Computed values

formula	symmetry	case	functional	remark	softest optical mode frequency at q = 0 (negative if unstable) [cm⁻¹]
rhombohedral CHgMn2	No. 166	-	PET-OMat-S (machine-learned potential)	-	69.92
trigonal As2Cd2Sr	No. 164	+1.6% axial strain in the [0001] direction	DFT (LDA)	-	61.99
BaPdBi2	Cmcm	-	DFT-PBEsol	-	21.11
tetragonal Ca2LuP3Pt7	No. 119	-	SevenNet-l3i5 (machine-learned potential)	-	38.40
CO2	Pbcn	at 4 GPa	SevenNet-0+D3(BJ) (machine-learned potential)	-	14.69
tetragonal BiS3Sc4	No. 139	-	MACE-MPA-0 (machine-learned potential)	-	41.92
tetragonal Fe3W	No. 123	-	MACE-MPA-0 (machine-learned potential)	-	109.6
tetragonal Ta7Zr	No. 123	-	MACE-MPA-0 (machine-learned potential)	-	54.47
rhombohedral Al2BaO6Zr	No. 155	-	MACE-MPA-0 (machine-learned potential)	-	-249.5
tetragonal Bi4CuPd3Sr2	No. 115	-	DFT-PBEsol	-	-37.08
tetragonal Sr4Zn	No. 139	-	PET-OMAD-S (machine-learned potential)	-	42.47
rhombohedral Ca2CuO6Ru	No. 146	-	MACE-MPA-0 (machine-learned potential)	-	136.1
monoclinic C21H12OTe2	No. 13	-	r2SCAN+D3(BJ)	doubtful: the cells may differ in a second way, such as a distortion that only some of them made, so their differences needn't come from the stated change	17.86
trigonal AuCo5Sn6	No. 164	-	PET-OMat-S (machine-learned potential)	-	53.67
tetragonal CsHfSb	No. 129	-	SevenNet-l3i5 (machine-learned potential)	-	29.90
TlUF6	R-3	-	DFT-HSE06	doubtful	25.30
orthorhombic Po2Rb2Zn	No. 72	-	PET-MAD-S 1.6 (machine-learned potential)	-	38.77
TaIrCo4	F-43m	-	DFT-r2SCAN	doubtful	116.7
cubic CrNi3S4	No. 215	-	DFT-PBEsol	-	101.7
triclinic Se3Sr2	No. 2	-	PET-OMAD-S (machine-learned potential)	-	68.38
monoclinic Au2FeNi8	No. 12	-	EAM (force field)	-	82.00
tetragonal CdK2Sb2Sr	No. 115	-	PET-OMAD-S (machine-learned potential)	-	56.56
CdSc2Ni	P4/mmm	-	MACE-MPA-0 (machine-learned potential)	-	93.19
Hf2Co2Pt	P4/mbm	-	DFT-PBEsol	-	58.76